crystal & symmetry & functional & remark & total magnetic moment per atom [μ_B/atom] \\
\hline
Au$_2$PtCs$_4$ & Pnma, orthorhombic & DFT (r2SCAN) & - & 0.0 \\
TiCa$_2$ & P2/c, monoclinic & optB86b-vdW & the magnetic order is undecided & 0.0 \\
TiCoLa$_2$S$_5$ & P4mm, tetragonal & r2SCAN+rVV10 & - & 0.0 \\
BiTlO$_4$ & P2/c, monoclinic & DFT (r2SCAN) & - & 0.0 \\
In$_3$Co$_3$P$_4$ & P2$_1$/m, monoclinic & r2SCAN+rVV10 & the magnetic order is undecided & 0.0 \\
Bi2O3 & P41212 & r2SCAN+rVV10 & - & 0.0 \\
VIn$_2$MgLi$_2$O$_6$ & C2/m, monoclinic & r2SCAN+U & - & 0.0 \\
GeTaS$_4$ & P2/m, monoclinic & r2SCAN+rVV10 & - & 0.0 \\
palmierite-type Nb$_2$Ba$_3$O$_8$ & - & DFT (r2SCAN) & - & 0.0 \\
Li5CoO4 & P2/c & DFT (r2SCAN) & - & 0.0 \\
MnFeO$_3$H & Pnma, orthorhombic & r2SCAN+U+rVV10 & - & 0.0 \\
Ti2IrO6 & P21/c & SCAN & - & 0.0 \\